Calculated properties

reaction MoHCp(CO)3* → MoCp(CO)3* + H* on Mo(110) precovered with 9.1 CO per nm², A = 1.75 nm² by harmonic transition-state theory on optB88-vdW//rev-vdW-DF2 (remark: the same calculation in rev-vdW-DF2 missed its lab check on clean surfaces' barriers; any barrier to entering the layer is left out; may be too fast, as any rise to the separated fragments isn't counted) => log10 of the reactive sticking coefficient at 300 °C, neglecting site blocking by the layer 0.0
Ir(acac)(CO)<sub>2</sub>* = Ir(acac)(CO)* + CO* on H-covered Ir(211), 5.5 H per nm², 1.82 nm² cell, acac: acetylacetonate by harmonic transition-state theory on optB88-vdW//rev-vdW-DF2 (remark: the same calculation in rev-vdW-DF2 missed its lab check on clean surfaces' barriers; may be too fast, as any rise to the separated fragments isn't counted) => log10 of the reactive sticking coefficient at 300 °C, neglecting site blocking by the layer 0.0
reaction SiH3N(CH3)2* → N(CH3)2* + SiH3* on Si-terminated PtSi(011) (axes b < a < c) precovered with 3.8 N(CH3)2 per nm², A = 1.58 nm² by harmonic transition-state theory on rev-vdW-DF2 (remark: this method missed its lab check on clean surfaces' barriers; any barrier to entering the layer is left out; may be too fast, as any rise to the separated fragments isn't counted) => log10 of the reactive sticking coefficient at 300 °C, neglecting site blocking by the layer -7.5
RuCl2(CO)3(ads) → RuCl2(CO)2(ads) + CO(ads) on B-covered Ru(0001), initial B coverage 23.6 atoms nm⁻², surface cell area 1.02 nm² by harmonic transition-state theory on rev-vdW-DF2 (remark: this method missed its lab check on clean surfaces' barriers; the layer has a lower arrangement that the search missed; the barrier may be too high, as the path starts above the reactants' lowest state; the saddle has no imaginary mode on a rigid slab; the search may have missed a lower arrangement of the layer; a lower path, on which other bonds change too, may exist; may be too fast, as any rise to the separated fragments isn't counted) => log10 of the reactive uptake coefficient per gas-surface collision at T = 300 °C 0.0
reaction Rh(acac)3* → Rh(CH<sub>3</sub>C(O)CHC(CH<sub>2</sub>)O)(acac)2* + H* on Rh(211) precovered with 5.6 NH per nm², 1.78 nm² cell, acac: acetylacetonate by harmonic transition-state theory on r2SCAN+rVV10//rev-vdW-DF2 (remark: the same calculation in rev-vdW-DF2 missed its lab check on clean surfaces' barriers; any barrier to entering the layer is left out; the slab's lower magnetic state isn't used; may be too fast, as any rise to the separated fragments isn't counted) => log10 of the reactive sticking coefficient at 300 °C, neglecting site blocking by the layer 0.0
reaction TiCpCl3* → TiCpCl2* + Cl* on Al-terminated Al3Ti(110) precovered with 7.1 CH3 per nm², A = 1.4 nm² by harmonic transition-state theory on optB88-vdW//rev-vdW-DF2 (remark: the same calculation in rev-vdW-DF2 missed its lab check on clean surfaces' barriers; the layer has a lower arrangement that the search missed; the saddle has no imaginary mode on a rigid slab; the program warned about an electronic state; the search may have missed a lower arrangement of the layer; the layer is metastable; may be too fast, as any rise to the separated fragments isn't counted) => log10 of the reactive sticking coefficient at 300 °C, neglecting site blocking by the layer -7.9
reaction Si2H6* → 2 SiH3* on Si-terminated IrSi(011) (axes b < a < c) precovered with 5.1 F per nm², A = 1.57 nm² by harmonic transition-state theory on optB88-vdW//rev-vdW-DF2 (remark: the same calculation in rev-vdW-DF2 missed its lab check on clean surfaces' barriers; any barrier to entering the layer is left out; only an estimate, as no saddle converged; further bonds break past the saddle) => log10 of the reactive sticking coefficient at 300 °C, neglecting site blocking by the layer -2.8
the reaction Co(iPr-amd)2* → Co(iPr-amd)* + iPr-amd* on Si-terminated CoSi2(111) precovered with 6.1 Co per nm², 1.49 nm² cell, iPr-amd: N,N'-diisopropylacetamidinate by harmonic transition-state theory on optB88-vdW//rev-vdW-DF2 (remark: the same calculation in rev-vdW-DF2 missed its lab check on clean surfaces' barriers; DFT didn't follow the whole path; may be too fast, as any rise to the separated fragments isn't counted) => log10 of the reactive uptake coefficient per gas-surface collision at T = 300 °C 0.0
elementary step Si<sub>3</sub>H<sub>8</sub>* → SiH<sub>3</sub>SiHSiH<sub>3</sub>* + H* on the Si termination of tetragonal MoSi<sub>2</sub>(112) at 14.5 nm⁻² F precoverage, A = 1.24 nm² by harmonic transition-state theory on r2SCAN+rVV10//rev-vdW-DF2 (remark: the same calculation in rev-vdW-DF2 missed its lab check on clean surfaces' barriers; the layer has a lower arrangement that the search missed; the surface itself rearranges; counts from the reactant's rearranged layer; may include a further rebuilding of the surface) => log10 of the reactive sticking coefficient at 300 °C, neglecting site blocking by the layer -10.9
the reaction Cu(Me-amd)* → Cu* + Me-amd* on Al-terminated θ-CuAl2(001) precovered with 16.4 H per nm², 1.46 nm² cell, Me-amd: N,N'-dimethylacetamidinate by harmonic transition-state theory on RPBE//rev-vdW-DF2 (remark: the saddle has no imaginary mode on a rigid slab; the surface itself rearranges; the layer rearranges into a higher form than its reference, and a lower one may exist; the search may have missed a lower arrangement of the layer; may include a further rebuilding of the surface; may be too fast, as any rise to the separated fragments isn't counted) => log10 of the reactive sticking coefficient at 300 °C, neglecting site blocking by the layer 0.0
the reaction CoH(PF3)4* → CoH(PF3)3* + PF3* on Co/Si-terminated CoSi(100) precovered with 5.1 CH3 per nm², 1.56 nm² cell by harmonic transition-state theory on rev-vdW-DF2 (remark: this method missed its lab check on clean surfaces' barriers; only an estimate, as no saddle converged; may be too fast, as any rise to the separated fragments isn't counted) => log10 of the reactive sticking coefficient at 300 °C, neglecting site blocking by the layer -14.4
Ni(CH<sub>2</sub>CHCH<sub>2</sub>)<sub>2</sub>* → Ni(CH<sub>2</sub>CHCH<sub>2</sub>)(CH<sub>2</sub>CHCH)* + H* step on Si-terminated NiSi<sub>2</sub>(111) at a CH<sub>2</sub>CHCH<sub>2</sub> precoverage of 5.2 nm⁻², A = 1.15 nm² by harmonic transition-state theory on rev-vdW-DF2 (remark: this method missed its lab check on clean surfaces' barriers; the layer has a lower arrangement that the search missed; the layer rearranges into a higher form than its reference, and a lower one may exist; the search may have missed a lower arrangement of the layer; any barrier to entering the layer is left out; may be too fast, as any rise to the separated fragments isn't counted) => log10 of the reactive sticking coefficient at 300 °C, neglecting site blocking by the layer -16.3
elementary step W(CH<sub>3</sub>)<sub>6</sub>* → W(CH<sub>2</sub>)(CH<sub>3</sub>)<sub>5</sub>* + H* on the Si termination of tetragonal WSi<sub>2</sub>(112) at 6.4 nm⁻² Cl precoverage, A = 1.24 nm² by harmonic transition-state theory on r2SCAN+rVV10//rev-vdW-DF2 (remark: the same calculation in rev-vdW-DF2 missed its lab check on clean surfaces' barriers; the layer has a lower arrangement that the search missed; the surface itself rearranges; the layer rearranges into a higher form than its reference, and a lower one may exist; may include a further rebuilding of the surface; only an estimate, as no saddle converged; may be too fast, as any rise to the separated fragments isn't counted) => log10 of the reactive sticking coefficient at 300 °C, neglecting site blocking by the layer -10.2
ZnCl<sub>2</sub>(ads) → ZnCl(ads) + Cl(ads) on the W(110) surface by harmonic transition-state theory on r2SCAN+rVV10//rev-vdW-DF2 (remark: the same calculation in rev-vdW-DF2 missed its lab check on barriers; no saddle was found on the path) => log10 of the reactive uptake coefficient per gas-surface collision at T = 300 °C 0.0
decomposition of SiH<sub>3</sub>Cl* to SiH<sub>2</sub>Cl* + H* over Ni/Si-terminated NiSi(111) in the presence of preadsorbed atomic chlorine (6.9 atoms/nm²), A = 1.16 nm² by harmonic transition-state theory on rev-vdW-DF2 (remark: this method missed its lab check on clean surfaces' barriers; any barrier to entering the layer is left out) => log10 of the reactive sticking coefficient at 300 °C, neglecting site blocking by the layer -5.9
reaction AlH3(N(CH3)3)* → AlH3* + N(CH3)3* on Al/Co-terminated CoAl(110) precovered with 6.6 Cl per nm², A = 0.91 nm² by harmonic transition-state theory on optB88-vdW//rev-vdW-DF2 (remark: the same calculation in rev-vdW-DF2 missed its lab check on clean surfaces' barriers; no saddle was found on the path; may be too fast, as any rise to the separated fragments isn't counted) => log10 of the reactive sticking coefficient at 300 °C, neglecting site blocking by the layer 0.0
NbF<sub>5</sub>* → NbF<sub>4</sub>* + F* step on Si-terminated NbSi<sub>2</sub>(10-12) at a N(CH<sub>3</sub>)<sub>2</sub> precoverage of 3.3 nm⁻², A = 1.53 nm² by harmonic transition-state theory on r2SCAN+rVV10//rev-vdW-DF2 (remark: the same calculation in rev-vdW-DF2 missed its lab check on clean surfaces' barriers; the surface itself rearranges; the search may have missed a lower arrangement of the layer; may be too fast, as any rise to the separated fragments isn't counted) => log10 of the reactive sticking coefficient at 300 °C, neglecting site blocking by the layer 0.0